DFT results

Q: What does DFT (r2SCAN) give for Li_Fe in Fe [#225] (1/27 substitution) (remark: doubtful: the cells may be in different spin or electronic states, so their differences needn't come from the stated change)?
A: The total magnetization of the cell is 68.82 μB.

Q: What does WC give for neutral V_As in AlB₂PAs₂ [#44] (supercell of 30 atoms)?
A: The total magnetization of the cell is 1 μB and the maximum local spin moment is 0.060 μB.

Task: estimate the DFT-PBEsol result for a neutral Bi-on-Se antisite in Bi2Se3 [R-3c] (30-atom cell) (remark: doubtful).
Answer: total magnetization of the cell 0.333 μB and maximum local spin moment 0.084 μB

Task: estimate the DFT-PBEsol result for Co_Pt in Pt-Ag-Cu compound PtAgCu₂ [#166] (12.5% Co-doped) (remark: doubtful).
Answer: total magnetization of the cell 1.775 μB

Task: estimate the DFT-PBEsol result for Co_Cu in delafossite YCuO₂ [#166] (1/7 substitution).
Answer: total magnetization of the cell 2 μB and maximum local spin moment 1.776 μB

Q: What does DFT (r2SCAN) give for a neutral H interstitial in Cs2SiH6 [Fm-3m] (36-atom cell)?
A: The total magnetization of the cell is 1 μB and the maximum local spin moment is 0.044 μB.

Task: estimate the DFT (r2SCAN) result for Hf_Ca in tetragonal CaWO₄ (10% Hf-doped).
Answer: total magnetization of the cell 2 μB

Task: estimate the DFT (r2SCAN) result for Zn_Fe in Fe-Pt-Ni compound Fe₂PtNi [#139] (1/16 substitution) (remark: doubtful).
Answer: total magnetization of the cell 53.66 μB

Task: estimate the DFT (LDA) result for Al_Si (site 4 of 4) in HfSi₂C₃ [#156] (25% Al-doped) (remark: doubtful).
Answer: total magnetization of the cell 0.094 μB and maximum local spin moment 0.034 μB

Q: What does DFT (r2SCAN) give for neutral V_Ni (next to 8 Ni and 4 Pd) in W-Pd-Ni compound WPdNi₆ [#123] (supercell of 32 atoms) (remark: doubtful)?
A: The total magnetization of the cell is 2.371 μB.

Q: What does r2SCAN+D4 give for neutral V_O in LaAuOS [#67] (supercell of 32 atoms) (remark: doubtful: the moment doesn't fit the electron count, so bands are partly filled on this k-mesh)?
A: The total magnetization of the cell is 0.714 μB and the maximum local spin moment is 0.037 μB.

Q: What does DFT-PBEsol give for Bi_Te in K₂TeBr₄I₂ [#87] (1/4 substitution) (remark: doubtful)?
A: The total magnetization of the cell is 0.198 μB and the maximum local spin moment is 0.019 μB.

Q: What does DFT-PBEsol give for S substituting for Se (4-fold site) in Fe3Se4 [R-3] (1 in 16)?
A: The total magnetization of the cell is 16.53 μB and the maximum local spin moment is 1.491 μB.

Q: What does MGGAC give for Ge_Al in MgAl₂O₄ spinel [#227] (1/16 substitution)?
A: The total magnetization of the cell is 0.996 μB and the maximum local spin moment is 0.374 μB.

Q: What does hybrid DFT (HSE06) give for As_S in Mg₃S₂Se [#71] (1/18 substitution)?
A: The total magnetization of the cell is 1 μB and the maximum local spin moment is 0.410 μB.

Task: estimate the r2SCAN-L result for Sb_Pt in PtTeCl₂ [#11] (1/8 substitution).
Answer: total magnetization of the cell 1 μB and maximum local spin moment 0.150 μB